First-principles data

r2SCAN ΔSCF on r2SCAN+rVV10 geometries predicts that a surface Hf atom (bonded to 6 O, and to O of the adsorbate; 3.2 Å below the adsorbate-free surface's top heavy atom) beside reacted HCOOH (split into CHO2 (on Hf) and H (on O)) on amorphous HfO2 with 6.7 OH per nm² (coverage 0.84 per nm²) (remark: its lab check passed, but had no case like this; one small patch, and a learned potential made the glass; other products may be lower; less sure for a transition metal in a compound) has a core-level Hf 4f7/2 binding-energy shift (relative to the substrate's own line) of 0.20 eV, an initial-state part of the Hf 4f7/2 shift (relative to the substrate's own line) of 0.11 eV and a final-state (screening) part of the Hf 4f7/2 shift (relative to the substrate's own line) of 0.09 eV.